Simulation summary

Compound, Symmetry, Case, Theory, Remark, Result
Y2AgAu, Fm-3m, -, GGA-PBEsol, -, DOS within ~0.4 eV of E_F 0.740 states/eV per atom; G_H 32.62 GPa; Young's modulus (Voigt–Reuss–Hill average) 86.91 GPa; maximum zone-centre vibrational frequency of the computational cell 157.2 cm^-1; energy relative to the composition-weighted average of YAg and YAu in their Pm3̄m forms -6.715 meV/atom; Hill-averaged Poisson ratio 0.332
tetragonal silver gallium sulfide, -, -4.5% isotropic strain within the (001) plane, MACE-MPA-0 (machine-learned potential), -, strain energy per atom 17.13 meV/atom; avg. in-plane stress (+ = tension) -2.812 GPa
PbVO₂H, No. 123, with the lattice vectors of BaVO₂H, AM05, -, net magnetization 0.33 μB per atom
BaSr2Mg2O5, C2/m, -, rigid-ion Morse (force field), -, lowest optical-branch frequency at the BZ center (negative for an imaginary mode) -178.2 cm^-1
FeMn, No. 221, -, r²SCAN, doubtful, DOS within ~0.2 eV of E_F 0.829 states/eV per atom; spin polarisation in the vicinity of the Fermi level 92.27 %; maximum site-projected spin moment 3.267 μ_B
Ag₂Ga₃Al₃, No. 155, -, r²SCAN, -, cell volume per atom 17.0 Å³/atom
MgCd₃Te₄, No. 160, -, r²SCAN, -, E_f -0.69 eV atom⁻¹
Ba₂AgAuO₄, No. 12, -, HSE, -, cell volume per atom 17.9 Å³/atom
WMoSi₄, No. 123, -, SCAN+rVV10, -, cell volume per atom 13.3 Å³/atom
SrIn₂SnO₆, No. 146, -, r²SCAN, doubtful, m_h* (harmonic average over directions) 3.525 m_e
La4Ti3O12, R-3, +1.2% biaxial strain in the (11-20) plane, r²SCAN, -, strain energy per atom 3.175 meV/atom; avg. in-plane stress (+ = tension) 3.361 GPa
LiRuSb₂O₆, No. 146, -, SevenNet-l3i5 (machine-learned potential), doubtful: it relaxed to a cell whose proportions differ from the given one's by over 8%, lowest optical-branch frequency at the BZ center (negative for an imaginary mode) 124.2 cm^-1